Relaxed structures from a DFT study of atomic B adsorbed on Ru(0001) precovered with 23.6 B per nm²

They can include metastable forms and reference structures, such as a clean host or a free molecule. Learned potentials proposed many of the starting structures, and made any amorphous part.

A slab (B25Ru64), relaxed in rev-vdW-DF2 with the first 32 atoms held:
89
Lattice="10.8425 0 0 -5.4212 9.3898 0 0 0 22.5" pbc="T T F"
Ru 0 1.565 6
Ru 2.711 1.565 6
Ru 5.421 1.565 6
Ru 8.132 1.565 6
Ru -1.355 3.912 6
Ru 1.355 3.912 6
Ru 4.066 3.912 6
Ru 6.777 3.912 6
Ru -2.711 6.26 6
Ru 0 6.26 6
Ru 2.711 6.26 6
Ru 5.421 6.26 6
Ru -4.066 8.607 6
Ru -1.355 8.607 6
Ru 1.355 8.607 6
Ru 4.066 8.607 6
Ru 1.355 0.783 8.138
Ru 4.066 0.783 8.138
Ru 6.777 0.783 8.138
Ru 9.487 0.783 8.138
Ru 0 3.13 8.138
Ru 2.711 3.13 8.138
Ru 5.421 3.13 8.138
Ru 8.132 3.13 8.138
Ru -1.355 5.477 8.138
Ru 1.355 5.477 8.138
Ru 4.066 5.477 8.138
Ru 6.777 5.477 8.138
Ru -2.711 7.825 8.138
Ru 0 7.825 8.138
Ru 2.711 7.825 8.138
Ru 5.421 7.825 8.138
Ru 2.698 1.54 10.248
Ru 0.034 1.572 10.246
Ru 5.404 1.585 10.23
Ru 8.118 1.581 10.204
Ru -1.365 3.879 10.249
Ru 1.366 3.922 10.243
Ru 4.061 3.915 10.243
Ru -0.004 6.271 10.239
Ru 2.699 6.284 10.211
Ru 5.439 6.261 10.236
Ru 6.791 3.897 10.274
Ru -2.719 6.258 10.266
Ru -4.042 8.615 10.308
Ru -1.369 8.597 10.305
Ru 1.382 8.581 10.276
Ru 4.065 8.589 10.273
Ru 9.551 0.75 12.302
Ru 6.738 0.752 12.285
Ru 2.694 3.144 12.327
Ru 0.054 3.151 12.349
Ru 4.085 5.488 12.33
Ru 4.106 0.8 12.419
Ru 5.35 3.133 12.399
Ru -1.35 5.487 12.367
Ru 1.347 5.482 12.373
Ru 5.474 7.781 12.427
Ru 6.737 5.466 12.491
Ru 0.028 7.821 12.471
Ru 8.104 3.046 12.595
Ru -2.709 7.792 12.576
Ru 2.728 7.919 12.612
Ru 1.298 0.835 12.661
B 8.129 1.337 13.71
B 2.707 6.235 13.786
B -1.197 3.794 13.877
B 2.889 1.763 14.027
B 6.496 3.95 14.013
B 5.114 9.303 14.018
B -1.186 6.876 14.063
B -1.242 8.541 14.133
B 0.25 9.361 14.129
B 8.093 4.445 14.225
B 0.277 4.558 14.215
B -4.222 8.537 14.209
B 2.64 0.034 14.26
B 5.363 5.508 14.305
B -2.79 6.195 14.303
B 1.863 9.296 14.255
B 3.518 9.318 14.298
B 1.965 4.718 14.363
B 6.457 6.809 14.382
B 3.121 3.422 14.478
B 3.7 5.069 14.469
B 4.926 3.791 14.685
B -1.327 5.305 14.661
B 4.171 0.685 14.78
B 4.273 2.297 15.015

A slab (B25Ru64), relaxed in rev-vdW-DF2 with the first 32 atoms held:
89
Lattice="10.8425 0 0 -5.4212 9.3898 0 0 0 22.5" pbc="T T F"
Ru 0 1.565 6
Ru 2.711 1.565 6
Ru 5.421 1.565 6
Ru 8.132 1.565 6
Ru -1.355 3.912 6
Ru 1.355 3.912 6
Ru 4.066 3.912 6
Ru 6.777 3.912 6
Ru -2.711 6.26 6
Ru 0 6.26 6
Ru 2.711 6.26 6
Ru 5.421 6.26 6
Ru -4.066 8.607 6
Ru -1.355 8.607 6
Ru 1.355 8.607 6
Ru 4.066 8.607 6
Ru 1.355 0.783 8.138
Ru 4.066 0.783 8.138
Ru 6.777 0.783 8.138
Ru 9.487 0.783 8.138
Ru 0 3.13 8.138
Ru 2.711 3.13 8.138
Ru 5.421 3.13 8.138
Ru 8.132 3.13 8.138
Ru -1.355 5.477 8.138
Ru 1.355 5.477 8.138
Ru 4.066 5.477 8.138
Ru 6.777 5.477 8.138
Ru -2.711 7.825 8.138
Ru 0 7.825 8.138
Ru 2.711 7.825 8.138
Ru 5.421 7.825 8.138
Ru 5.399 1.595 10.235
Ru 8.121 1.589 10.218
Ru -1.358 3.881 10.248
Ru 6.811 3.898 10.246
Ru -0.006 6.272 10.243
Ru 2.701 6.281 10.219
Ru 5.449 6.262 10.234
Ru 4.068 8.614 10.244
Ru 0.03 1.573 10.252
Ru 2.689 1.576 10.255
Ru 1.394 3.908 10.281
Ru 4.045 3.903 10.27
Ru -2.715 6.256 10.259
Ru -4.045 8.611 10.303
Ru -1.358 8.591 10.277
Ru 1.368 8.602 10.252
Ru 9.562 0.747 12.342
Ru 6.715 0.763 12.319
Ru 1.391 5.531 12.349
Ru 4.059 5.529 12.328
Ru 4.076 0.807 12.363
Ru 0.056 3.133 12.367
Ru 5.39 3.125 12.375
Ru -1.351 5.486 12.355
Ru 2.717 7.846 12.396
Ru 5.476 7.771 12.422
Ru 1.296 0.791 12.545
Ru 6.747 5.457 12.483
Ru -2.722 7.796 12.539
Ru 0.015 7.844 12.467
Ru 8.123 3.015 12.607
Ru 2.715 3.264 12.721
B 8.12 1.308 13.761
B -1.205 3.813 13.874
B 2.704 1.603 13.96
B 6.57 3.888 14.015
B 5.102 9.214 14.022
B 5.581 0.08 14.125
B 2.732 6.268 14.059
B -1.232 6.897 14.065
B -1.288 8.551 14.115
B 4.178 2.421 14.223
B 8.097 4.473 14.194
B 5.246 5.412 14.249
B -2.853 6.216 14.24
B 0.239 4.551 14.272
B 1.867 4.732 14.292
B 3.584 4.664 14.267
B -4.262 8.417 14.251
B -2.871 9.341 14.295
B 1.804 9.301 14.338
B 6.311 6.695 14.352
B 3.496 9.343 14.412
B 5.05 3.745 14.636
B 2.683 7.837 14.57
B 4.035 0.75 14.671
B -1.359 5.336 14.652

A slab (B25Ru64), relaxed in rev-vdW-DF2 with the first 32 atoms held:
89
Lattice="10.8425 0 0 -5.4212 9.3898 0 0 0 22.5" pbc="T T F"
Ru 0 1.565 6
Ru 2.711 1.565 6
Ru 5.421 1.565 6
Ru 8.132 1.565 6
Ru -1.355 3.912 6
Ru 1.355 3.912 6
Ru 4.066 3.912 6
Ru 6.777 3.912 6
Ru -2.711 6.26 6
Ru 0 6.26 6
Ru 2.711 6.26 6
Ru 5.421 6.26 6
Ru -4.066 8.607 6
Ru -1.355 8.607 6
Ru 1.355 8.607 6
Ru 4.066 8.607 6
Ru 1.355 0.783 8.138
Ru 4.066 0.783 8.138
Ru 6.777 0.783 8.138
Ru 9.487 0.783 8.138
Ru 0 3.13 8.138
Ru 2.711 3.13 8.138
Ru 5.421 3.13 8.138
Ru 8.132 3.13 8.138
Ru -1.355 5.477 8.138
Ru 1.355 5.477 8.138
Ru 4.066 5.477 8.138
Ru 6.777 5.477 8.138
Ru -2.711 7.825 8.138
Ru 0 7.825 8.138
Ru 2.711 7.825 8.138
Ru 5.421 7.825 8.138
Ru 8.133 1.571 10.228
Ru -1.355 3.893 10.24
Ru 6.803 3.904 10.239
Ru 2.704 6.294 10.216
Ru 5.46 6.265 10.223
Ru 0.001 1.57 10.255
Ru 2.692 1.574 10.251
Ru 5.404 1.571 10.268
Ru 1.383 3.909 10.274
Ru 4.047 3.889 10.253
Ru -2.718 6.266 10.255
Ru -0.016 6.312 10.256
Ru -4.045 8.605 10.286
Ru -1.351 8.591 10.284
Ru 1.379 8.584 10.26
Ru 4.057 8.61 10.259
Ru 1.339 5.484 12.32
Ru 4.11 5.455 12.286
Ru 1.298 0.788 12.397
Ru 4.056 0.809 12.395
Ru 6.761 0.765 12.36
Ru 9.505 0.79 12.399
Ru 0.029 3.139 12.363
Ru 5.386 3.117 12.364
Ru -1.355 5.523 12.362
Ru 5.487 7.767 12.402
Ru 8.117 3.084 12.534
Ru 6.734 5.471 12.488
Ru -2.752 7.823 12.56
Ru 0.021 7.828 12.645
Ru 2.82 7.785 12.579
Ru 2.689 3.254 12.676
B 2.746 6.072 13.754
B 2.577 1.611 13.909
B 8.089 1.564 13.863
B -1.234 3.843 13.867
B 6.556 3.877 14.007
B 1.495 8.546 13.954
B 4.588 8.79 13.982
B -1.298 6.933 14.112
B -1.418 8.605 14.138
B 5.465 0.236 14.225
B 4.078 2.41 14.206
B 8.064 4.507 14.181
B 3.578 4.587 14.25
B 0.215 4.54 14.286
B 1.839 4.702 14.287
B 5.239 5.327 14.266
B -2.903 6.255 14.255
B -4.467 8.402 14.268
B 3.063 9.281 14.302
B -3.096 9.369 14.307
B 6.235 6.65 14.371
B 5.039 3.669 14.622
B 7.009 0.643 14.706
B 3.84 0.775 14.707
B -1.388 5.352 14.656

A slab (B25Ru64), relaxed in rev-vdW-DF2 with the first 32 atoms held:
89
Lattice="10.8425 0 0 -5.4212 9.3898 0 0 0 22.5" pbc="T T F"
Ru 0 1.565 6
Ru 2.711 1.565 6
Ru 5.421 1.565 6
Ru 8.132 1.565 6
Ru -1.355 3.912 6
Ru 1.355 3.912 6
Ru 4.066 3.912 6
Ru 6.777 3.912 6
Ru -2.711 6.26 6
Ru 0 6.26 6
Ru 2.711 6.26 6
Ru 5.421 6.26 6
Ru -4.066 8.607 6
Ru -1.355 8.607 6
Ru 1.355 8.607 6
Ru 4.066 8.607 6
Ru 1.355 0.783 8.138
Ru 4.066 0.783 8.138
Ru 6.777 0.783 8.138
Ru 9.487 0.783 8.138
Ru 0 3.13 8.138
Ru 2.711 3.13 8.138
Ru 5.421 3.13 8.138
Ru 8.132 3.13 8.138
Ru -1.355 5.477 8.138
Ru 1.355 5.477 8.138
Ru 4.066 5.477 8.138
Ru 6.777 5.477 8.138
Ru -2.711 7.825 8.138
Ru 0 7.825 8.138
Ru 2.711 7.825 8.138
Ru 5.421 7.825 8.138
Ru 0.03 1.59 10.229
Ru 5.401 1.592 10.231
Ru -1.358 3.874 10.244
Ru 4.037 3.894 10.25
Ru -2.729 6.254 10.245
Ru 0.01 6.276 10.242
Ru 2.689 6.275 10.211
Ru 2.696 1.565 10.25
Ru 8.149 1.592 10.251
Ru 1.373 3.915 10.303
Ru 6.808 3.913 10.275
Ru 5.448 6.271 10.253
Ru -4.041 8.591 10.28
Ru -1.35 8.588 10.258
Ru 1.377 8.597 10.252
Ru 4.056 8.59 10.284
Ru 6.761 0.773 12.302
Ru 9.569 0.763 12.322
Ru -1.366 5.511 12.336
Ru 4.048 5.462 12.302
Ru 1.342 0.782 12.354
Ru 4.075 0.797 12.361
Ru -0.001 3.147 12.392
Ru 5.361 3.118 12.367
Ru 1.374 5.529 12.387
Ru 0.036 7.847 12.439
Ru 5.436 7.837 12.417
Ru 6.705 5.465 12.505
Ru -2.767 7.81 12.551
Ru 2.669 7.899 12.584
Ru 8.096 3.038 12.676
Ru 2.657 3.191 12.681
B 8.222 1.254 13.792
B 2.604 1.5 13.943
B -1.282 3.913 13.916
B 6.548 3.86 14.036
B 2.791 6.069 13.993
B -1.214 6.919 13.968
B -1.314 8.578 13.979
B 5.576 0.049 14.213
B 4.09 2.334 14.207
B 3.569 4.412 14.212
B 8.009 4.674 14.158
B 5.224 5.167 14.24
B 3.575 9.15 14.22
B 1.785 9.335 14.243
B 0.205 4.53 14.302
B 1.837 4.663 14.301
B -3.019 6.435 14.261
B 3.817 7.344 14.349
B -3.015 9.25 14.325
B -1.409 5.442 14.648
B 5.512 6.752 14.574
B -4.04 7.921 14.59
B 5.1 8.353 14.566
B 3.968 0.684 14.672
B 5.048 3.567 14.668

A slab (B25Ru64), relaxed in rev-vdW-DF2 with the first 32 atoms held:
89
Lattice="10.8425 0 0 -5.4212 9.3898 0 0 0 22.5" pbc="T T F"
Ru 0 1.565 6
Ru 2.711 1.565 6
Ru 5.421 1.565 6
Ru 8.132 1.565 6
Ru -1.355 3.912 6
Ru 1.355 3.912 6
Ru 4.066 3.912 6
Ru 6.777 3.912 6
Ru -2.711 6.26 6
Ru 0 6.26 6
Ru 2.711 6.26 6
Ru 5.421 6.26 6
Ru -4.066 8.607 6
Ru -1.355 8.607 6
Ru 1.355 8.607 6
Ru 4.066 8.607 6
Ru 1.355 0.783 8.138
Ru 4.066 0.783 8.138
Ru 6.777 0.783 8.138
Ru 9.487 0.783 8.138
Ru 0 3.13 8.138
Ru 2.711 3.13 8.138
Ru 5.421 3.13 8.138
Ru 8.132 3.13 8.138
Ru -1.355 5.477 8.138
Ru 1.355 5.477 8.138
Ru 4.066 5.477 8.138
Ru 6.777 5.477 8.138
Ru -2.711 7.825 8.138
Ru 0 7.825 8.138
Ru 2.711 7.825 8.138
Ru 5.421 7.825 8.138
Ru 5.389 1.587 10.217
Ru 8.122 1.588 10.203
Ru -1.362 3.879 10.222
Ru 4.057 3.911 10.243
Ru 6.812 3.901 10.231
Ru -2.72 6.266 10.246
Ru 0.006 6.285 10.249
Ru 2.696 6.284 10.22
Ru 5.453 6.273 10.22
Ru 0.031 1.58 10.263
Ru 2.689 1.575 10.268
Ru 1.379 3.907 10.292
Ru -4.046 8.613 10.305
Ru -1.356 8.593 10.282
Ru 1.383 8.57 10.283
Ru 4.051 8.587 10.276
Ru 9.529 0.73 12.324
Ru 6.725 0.756 12.277
Ru -1.352 5.504 12.327
Ru 4.106 5.503 12.296
Ru 4.049 0.814 12.375
Ru 5.401 3.116 12.351
Ru 1.304 5.472 12.408
Ru 5.482 7.757 12.406
Ru 8.11 3.036 12.548
Ru 0.11 3.089 12.457
Ru 6.746 5.459 12.465
Ru -2.723 7.786 12.545
Ru 0.007 7.849 12.518
Ru 1.288 0.77 12.556
Ru 2.76 3.227 12.672
Ru 2.717 7.894 12.697
B 8.1 1.352 13.708
B -1.234 3.829 13.793
B 2.746 6.134 13.786
B 6.588 3.898 13.99
B 4.993 9.138 14.028
B -1.226 6.905 14.058
B -1.329 8.577 14.114
B 5.539 0.111 14.187
B 4.215 2.363 14.161
B 0.314 4.41 14.248
B 8.121 4.476 14.184
B 5.352 5.37 14.246
B -4.315 8.439 14.241
B 2.499 1.712 14.324
B 1.371 2.943 14.302
B 1.989 4.634 14.287
B 3.697 4.707 14.264
B -2.82 6.196 14.298
B 1.746 9.35 14.252
B 3.416 9.337 14.338
B -2.916 9.352 14.28
B 6.371 6.697 14.377
B 5.073 3.704 14.606
B -1.275 5.308 14.609
B 3.95 0.763 14.684
